Calculated properties

formula	case	theory	remark	result
slab model of the monoclinic ZrO2 (111) surface (P21/c, free-standing, 3 cation layers)	O → 2 F substitution, 4 per 49 Å² on each side	HSE06 on r²SCAN+rVV10 geometries	not checked against measurements	surface energy γ (mean of both faces, relative to the crystal and free HF and H2O at 0 K) -0.8 J/m2; E_rel w.r.t. bulk monoclinic P21/c, HF(g) and H2O(g) at 0 K -391.2 meV per cation; reaction energy relative to the bare film per O replaced by 2 F, consuming HF and releasing H2O (negative if favorable) -1.533 eV; size of the vacuum-level shift from one face to the other 0.00 eV; ionisation energy change ΔIE from the bare film (bulk band-edge reference, two-face average) 2.54 eV
freestanding (001)-oriented tetragonal HfO2 (P42/nmc) thin film with a thickness of 6 cation layers	1 O replaced with 1 NH per face per 25 Å² surface unit cell, indices based on a 3.6 × 3.6 × 5.2 Å unit cell	one-shot HSE06 on r²SCAN+rVV10 orbitals and geometries	not checked against measurements; it may have no barrier to the lower form; only metastable	surface energy γ (mean of both faces, relative to the crystal and free NH3 and H2O at 0 K) 1.9 J/m2; E_rel w.r.t. bulk monoclinic P21/c, NH3(g) and H2O(g) at 0 K 668.1 meV per cation; energy per O-to-NH exchange on the clean film by reaction with NH3 and loss of H2O (products minus reactants) 0.961 eV